Computed values

Calculations on a Zn-for-Al substitution next to interstitial H in wurtzite aluminum nitride with r2SCAN yield a binding energy (positive if they attract) (Zn_Al(0) + H_i(+1) → Zn_Al–H_i(+1)) of 0.64 eV, a binding energy (positive if they attract) (Zn_Al(-1) + H_i(+1) → Zn_Al–H_i(0)) of 1.34 eV and a binding energy (positive if they attract) (Zn_Al(-1) + H_i(-1) → Zn_Al–H_i(-2)) of -0.39 eV.

With DD-RSH-CAM, we obtain for Mg on the Ba site in BaMg2P2 [P-3m1] (remark: further charges may be stable) a transition level above valence band (+3/+2) of 0.03 eV, a transition level below conduction band (+3/+2) of 1.95 eV, a transition level above valence band (+2/0) of 0.29 eV and a transition level below conduction band (+2/0) of 1.70 eV.

Calculations on the (100) facet of Ti2V2C3 [C2/m] (top layer Ti, then V) with r2SCAN yield a work function of 4.6 eV.

Calculations on a C-for-O substitution next to a Zn-for-Ga substitution in monoclinic gallium oxide with r2SCAN (remark: the host may rearrange around C_O–Zn_Ga(+5); C_O–Zn_Ga(+5) may not be converged) yield a binding energy (positive if they attract) (C_O(+4) + Zn_Ga(+1) → C_O–Zn_Ga(+5)) of 3.56 eV.

Calculations on the hafnium–selenium anti-site defect pair in hafnium triselenide (HfSe3) [P21/m] (charge: 0) with r2SCAN+rVV10 (remark: ends as another defect, in which an exchanged atom lies far from the site that it was given) yield an energy to exchange two nearby atoms of 3.46 eV.

Calculations on a random mixed crystal of V0.125Sn0.875O2 [Cmmm] with HSE06 (remark: The cell didn't keep the structure that is given, since the atoms of one kind of site moved 0.13 Å together, so its values are those of a distorted form) yield a calculated band gap of 2.8 eV.

Calculations on a Zn-for-In substitution in In2(CN2)3 [R-3c] (in equilibrium with the phases into which the crystal would decompose) with r2SCAN with HSE06 band edges (remark: further charges may be stable) yield a formation energy with Fermi level in mid gap of 1.44 eV.

Calculations on a Li-for-Zn substitution in Mg4ZnO5 [C2/m] with r2SCAN with HSE06 band edges (remark: further charges may be stable) yield a zero phonon line (electron capture at charge 0) of 4.62 eV, a relaxation energy (electron capture at charge 0) of 1.14 eV, a mean phonon energy (electron capture at charge 0) of 69 meV, a lower bound on the Huang Rhys factor (electron capture at charge 0) of 16.6, a classical barrier to nonradiative capture (electron capture at charge 0) of 2.66 eV and an emission peak if radiative (electron capture at charge 0) of 3.48 eV.